1. surface reaction NH2N_ads → NHN_ads + H_ads on single-crystal Cu(111): RPBE//rev-vdW-DF2 E_TS − E_IS, with the adsorbed reactant as initial state 1.40 eV
2. reaction Ru(Cp)* → Ru* + (Cp)* on Ru/Si-terminated CsCl-type RuSi(110): RPBE//rev-vdW-DF2 E_TS − E_IS, with the adsorbed reactant as initial state 2.21 eV
3. Al(CH3)2Cl2(a) → Al(CH3)2Cl(a) + Cl(a) on Al3Sc(111)-Al/Sc: r2SCAN+rVV10//rev-vdW-DF2 (remark: the same calculation in rev-vdW-DF2 missed its lab check) E_TS − E_IS, with the adsorbed reactant as initial state 0.12 eV
4. dissociation of adsorbed NH3 into adsorbed NH2 and H on NH-precovered Ir(111) (7.8 NH per nm²), 1.03 nm² cell: rev-vdW-DF2 (remark: this method missed its lab check on clean surfaces' barriers) E_TS − E_IS, with the adsorbed reactant as initial state 1.21 eV, transition-state energy relative to the separately adsorbed products 0.87 eV, E_TS − E(gas-phase reactant) 0.55 eV, ΔΔE_TS (covered − clean, each vs. gas phase) 0.54 eV